At the HSE06 with spin-orbit coupling level, Cu2ZnSiSe2S2 [Pmn2_1] shows an Eg,dir − Eg (HSE06+SOC) of 0.00 eV and a HSE06 band gap reduction due to spin-orbit coupling of 0.01 eV. According to HSE06 with spin-orbit coupling, InSbS3 [Pnma] has an Eg,dir − Eg (HSE06+SOC) of 0.14 eV and a HSE06 band gap reduction due to spin-orbit coupling of 0.04 eV.